{"formula": "ordered Ga0.75Al0.25Sb(210)", "sg": "P-43m", "case": "top layer half a layer of Sb, then 2 Ga, from the bulk band edges", "xc": "r2SCAN+rVV10", "VBM depth below vacuum [eV]": 4.62}
{"formula": "Cu2O4W(001)", "sg": "P-1", "case": "top layer half a layer of Cu, then CuO, from the bulk band edges", "xc": "HSE06 hybrid DFT", "VBM depth below vacuum [eV]": 6.05}
{"formula": "CsTe3TmZn(010)", "sg": "Cmcm", "case": "top layer Cs, then 2 Te, from the bulk band edges", "xc": "HSE06 hybrid DFT", "remark": "4f levels left out", "VBM depth below vacuum [eV]": 2.96}
{"formula": "BaO5Ti2(100)", "sg": "C2", "case": "top layer O, then Ba, from the bulk band edges", "xc": "HSE06 hybrid DFT", "VBM depth below vacuum [eV]": 6.95}
{"formula": "ordered Cd0.75Zn0.25O(110)", "sg": "Pmn21", "case": "top layer ZnO, then CdO, from the bulk band edges", "xc": "r2SCAN meta-GGA", "VBM depth below vacuum [eV]": 6.06}
{"formula": "Ba2O6TaY(100)", "sg": "Fm-3m", "case": "top layer O, then 2 Ba, from the bulk band edges", "xc": "r2SCAN meta-GGA", "VBM depth below vacuum [eV]": 4.32}
{"formula": "Br5KSn2(001)", "sg": "I4/mcm", "case": "top layer half a layer of K, then 2 Br, from the bulk band edges", "xc": "HSE06 hybrid DFT", "VBM depth below vacuum [eV]": 5.58}
{"formula": "α-MnMoO4", "sg": "C2/m", "case": "(110) surface, ending in O over O and Mn2O4, from the bulk band edges", "xc": "HSE06 hybrid DFT", "VBM depth below vacuum [eV]": 6.47}
{"formula": "S5Y2Zr(001)", "sg": "Pnma", "case": "top layer S, then 3 S, from the bulk band edges", "xc": "HSE06 hybrid DFT", "VBM depth below vacuum [eV]": 6.64}
{"formula": "La2Mn2O3Se2(103)", "sg": "I4/mmm", "case": "top layer half a layer of MnO, then Se, from the bulk band edges", "xc": "r2SCAN meta-GGA", "VBM depth below vacuum [eV]": 4.04}
{"formula": "orthorhombic perovskite CaCsI3(010)", "case": "top layer CsI, then I, from the bulk band edges", "xc": "r2SCAN+rVV10", "VBM depth below vacuum [eV]": 5.57}
{"formula": "Tl3PS4", "sg": "Pnma", "case": "(010) surface, ending in Tl over S, from the bulk band edges", "xc": "HSE06 hybrid DFT", "VBM depth below vacuum [eV]": 5.24}
{"formula": "F6Rb2Si(110)", "sg": "Fm-3m", "case": "top layer 2 F, then Rb2SiF2, from the bulk band edges", "xc": "r2SCAN meta-GGA", "VBM depth below vacuum [eV]": 8.91}
{"formula": "GeInSe3(10-13)", "sg": "P-31m", "case": "top layer Se, then Se, Ge (out of GeSe), Se (out of GeSe), In, Se and Se, from the bulk band edges", "xc": "r2SCAN+rVV10", "VBM depth below vacuum [eV]": 5.99}
{"formula": "beta-FeO4S(110)", "case": "top layer O, then O, from the bulk band edges", "xc": "HSE06 hybrid DFT", "VBM depth below vacuum [eV]": 7.39}
{"formula": "V2O5", "sg": "Pnma", "case": "(011) surface, ending in O over V, from the bulk band edges", "xc": "HSE06 hybrid DFT", "VBM depth below vacuum [eV]": 10.07}
{"formula": "Fe2O9S2(10-1)", "sg": "C2/m", "case": "top layer O, then FeO2, from the bulk band edges", "xc": "HSE06 hybrid DFT", "VBM depth below vacuum [eV]": 8.71}
{"formula": "YScN2", "sg": "R-3m", "case": "(21-34) surface, ending in YScN2 over YScN2, from the bulk band edges", "xc": "HSE06 hybrid DFT", "VBM depth below vacuum [eV]": 3.72}
{"formula": "LaO12Y7(101)", "sg": "I212121", "case": "top layer LaO2, then Y2O2, from the bulk band edges", "xc": "HSE06 hybrid DFT", "VBM depth below vacuum [eV]": 5.12}
{"formula": "AgInSeS", "sg": "I212121", "case": "(011) surface, ending in Ag over Se, from the bulk band edges", "xc": "r2SCAN+rVV10", "VBM depth below vacuum [eV]": 5.65}
{"formula": "orthorhombic O6Ta2Zn(131)", "case": "top layer 2 O, then O and 2 O, from the bulk band edges", "xc": "HSE06 hybrid DFT", "VBM depth below vacuum [eV]": 8.51}
{"formula": "cubic Ag2O(111)", "case": "top layer O, then 4 Ag, from the bulk band edges", "xc": "r2SCAN meta-GGA", "VBM depth below vacuum [eV]": 5.15}
{"formula": "AgAlTeSe", "sg": "I212121", "case": "(110) surface, ending in AgAlTe2 over Se, from the bulk band edges", "xc": "r2SCAN+rVV10", "VBM depth below vacuum [eV]": 5.72}
{"formula": "NaS7SiY3(11-20)", "sg": "P63", "case": "top layer half a layer of Na2Si2S2, then 2 S, from the bulk band edges", "xc": "HSE06 hybrid DFT", "VBM depth below vacuum [eV]": 6.32}